First-principles data

[HSE12] SrCa5Zn6 (010) surface [Cmmm, no. 65], 7.8 Å thick (remark: doubtful: it includes the strain energy of another functional's geometry): E_surf = 0.71 J/m^2
[BEEF-vdW] Hg2Zn3S4Se (010) surface [Cm, no. 8], 7.9 Å thick (remark: doubtful: it includes the strain energy of another functional's geometry): E_surf = 0.31 J/m^2
[HSE06+D3(BJ)] Sn3ZnO4 [Amm2, no. 38]: computed width of the largest electronic gap close to EF = 1.293 eV, computed HOMO-LUMO gap = 1.293 eV
[r2SCAN+SOC] Pt6Cu5As [Immm, no. 71]: mean density of states in a window of roughly ±0.4 eV centred on EF = 0.445 states/eV per atom